First-principles data

* Al2O3 (Pbcn), (100) surface, 7.1 Å film: GGA-PBE specific surface energy 1.23 J/m2 [expt.: Al2O3 (phase not stated): mean surface energy = 0.905 J/m² (polycrystal)]
* InAlAsBi (Cm): GGA-PBE lattice parameter a 7.736 Å, b 4.466 Å, cell parameter along the c axis 7.700 Å, density ρ 5.640 g/cm^3, mean nearest-neighbour distance 2.607 Å, mean interatomic distance between arsenic and its 4 nearest neighbouring atoms 2.659 Å
* MgSn3O4 (P-1, triclinic): GGA-PBEsol direction-averaged hole mass mh (harmonic mean) 1.089 mₑ
* TiHfMg2O6 (R3m, rhombohedral): GGA-PBE me* 0.42 mₑ
* MoHfCN (P3m1, trigonal), substitutional Ti on the Hf site, 1 in 9: GGA-PBEsol substitutional energy -0.24 eV
* Al2InSb3 (11-20) (P3m1, trigonal), 6.6 Å film: GGA-PBE ionization potential 4.78 eV
* Zn3CdMg2O6 (10-10) (P31m, trigonal), 14.9 Å film: r²SCAN specific surface energy 1.29 J/m2
* hexagonal CsMgCl3 (P63/mmc), neutral Cl vacancy, 30-atom cell: GGA-PBE average outward displacement of the defect's nearest neighbors -0.036 Å, maximum change in position of a host atom 0.106 Å
* trigonal Te (P3121), (0001) surface, 11.9 Å film: LDA ionization potential 5.43 eV [expt.: Te (P3121): ionisation energy = 4.9 eV (sum of gap and electron affinity)]
* Co4Al3Ga (Im-3m): LDA enthalpy of formation -0.62 eV atom⁻¹
* TiHfN2 (11-20) (P-6m2, hexagonal), 9.0 Å film: LDA DOS within ~0.2 eV of EF 0.583 states/eV per atom
* GaAl3In4P6As2 (Pm, monoclinic): MACE-MPA-0+D3(BJ) (machine-learned potential) enthalpy of formation -0.30 eV atom⁻¹
* Zr2CS MAX phase (11-20) (P6_3/mmc, hexagonal), 5.1 Å film: r²SCAN work function Φ 3.27 eV
* Co2NiSi6 (Immm), (100) surface, 7.6 Å film: MACE-MPA-0 (machine-learned potential) specific surface energy 1.48 J/m2
* Nb3S2O2 (Pm, monoclinic): GGA-PBEsol DOS within ~0.4 eV of EF 0.395 states/eV per atom
* NbSiC2 (P63mc): GGA-PBE lattice parameter a 3.224 Å, cell parameter along the c axis 11.04 Å
* B2SbP (P-4m2, tetragonal): PET-OMAD-S+D3(BJ) (machine-learned potential) volume per atom 14.0 Å^3/atom
* Ge3Si5 (Cm, monoclinic), neutral missing Ge atom (site 2 of 3), 32-atom cell, Ge-rich: LDA (remark: doubtful: it includes the strain energy of another functional's geometry) formation energy E_f 3.51 eV
* Hf4S4Te3Se, sheet: GGA-PBE (remark: doubtful) ionization potential 4.92 eV
* CoF2 (P4_2/mnm, tetragonal), neutral missing Co atom, under -1.6% of biaxial strain in the (001) plane, 24-atom cell, F-rich: PW91 (remark: doubtful: it includes the strain energy of another functional's geometry) formation energy E_f -4.49 eV
* Ag (Fm-3m), (001) surface, 12.4 Å film: GGA-PBE specific surface energy 0.78 J/m2 [expt.: Ag (Fm-3m): mean surface energy = 1.14 J/m² (crystal-vapor)]
* Ba2Ag2CS (P-6m2), (11-20) surface, 4.3 Å film: LDA DOS within ~0.2 eV of EF 0.718 states/eV per atom
* GaSr6N5 (P6_3/mcm, hexagonal), substitutional Y on the Sr site, 1 in 12: GGA-PBEsol lattice parameter a 6.570 Å, cell parameter along the c axis 12.85 Å, average distance from the dopant site to its 3 nearest neighbors 2.296 Å, relative variation of the volume per atom -1.957 %
* AlGa3N4 (P-43m, cubic), neutral missing Al atom, 32-atom cell, from the pure elements: GGA-PBEsol formation energy E_f 9.33 eV